DFT results

Within harmonic transition-state theory on rev-vdW-DF2, the reaction Ru(C2H5)Cp(CO)2* → Ru(CH3CH)Cp(CO)2* + H* on Ru(0001) precovered with 5.0 O per nm² (lateral cell area: 1.59 nm²) (remark: this method missed its lab check on clean surfaces' barriers; may be too fast, as any rise to the separated fragments isn't counted) is found to have a log10 of the forward rate constant in s⁻¹ at 200 °C of 9.4, a log10 of the forward rate constant in s⁻¹ at 300 °C of 10.0, a log10 of the forward rate constant in s⁻¹ at 400 °C of 10.3 and a decadic logarithm of the reactive sticking coefficient at 300 °C in the absence of blocking by the layer of 0.0.
Within harmonic transition-state theory on rev-vdW-DF2, the reaction HCO* → CO* + H* on Mo(321) (remark: this method missed its lab check on barriers) is found to have a log10 of the forward rate constant in s⁻¹ at 200 °C of 9.0, a log10 of the forward rate constant in s⁻¹ at 300 °C of 9.8, a log10 of the forward rate constant in s⁻¹ at 400 °C of 10.4 and a lg(k$_{rev}$/s⁻¹) at 300 °C, site-normalised, unit coverages of 4.5.